Simulation summary

zinc blende CdS, +4.5% shear strain between [001] and [110] by HSE06 => calculated VBM–CBM gap 2.03 eV; vs experiment: unstrained CdS (zincblende, F-43m): band gap = 2.4 eV (300 K, direct)
MgAlIn2 [#119], -3% biaxial strain in the (001) plane by TM => calculated VBM–CBM gap 0.00 eV
MgCu2SiSeTe3 [#8], +0.75% biaxial strain in the (001) plane by HISS (remark: without LO-TO splitting) => maximum zone-center phonon frequency (no LO-TO splitting) 399 cm⁻¹
YScB4 [Pmmm], 1 + 1 superlattice by r2SCAN => electrical resistivity at 300 K 14.2 micro-ohm cm
Hg2ZnSe2Te [I-4m2] by PET-OMat-S (machine-learned potential) => bulk elastic modulus 42 GPa
CdHfN2 [#141] by PBEsol => calculated lowest direct bandgap 1.629 eV
Sc2PtPd [Fm-3m] by SG4 => atomic volume 17.4 Å3/atom
KTlPdClBr3 [#6] by HSE06 => calculated density 4.273 g/cc, mean nearest-neighbour (NN) spacing 2.663 angstrom, cell length a 7.412 angstrom, lattice parameter b 4.366 angstrom, lattice parameter c 7.513 angstrom, β angle of the conventional unit cell 92.30 °
SrScF5 [#2], on the lattice of SrAuF5 by PBEsol => mean nearest-neighbour (NN) spacing 2.039 angstrom, mean distance d_avg of the 4 nearest atoms from the Sc site 1.938 angstrom
ZnAl2SnN4 [#6] by PBEsol => lowest q = 0 optical phonon frequency ν_opt (minus sign if imaginary) 109.6 cm⁻¹
Sr2AuO2Br [#166] by r2SCAN => atomic volume 23.3 Å3/atom
BaBiSbO6 [#149] by MS-PBEl => calculated VBM–CBM gap 2.01 eV
Be4Te3O [#215] by PBEsol => polycrystalline transverse sound velocity 3.030 km/s, elastic Debye temperature θD 387.2 K
MgHg6Te7 [#160], -1.6% uniaxial strain along [0001] by PET-MAD-S 1.6+D3(BJ) (machine-learned potential) => atomic volume 34.4 Å3/atom
PbSnSSe [#166], -1% biaxial strain in the (0001) plane by r2SCAN+rVV10 => atomic volume 26.2 Å3/atom
Cs2AuBr [#166] by HSE06 => atomic volume 50.8 Å3/atom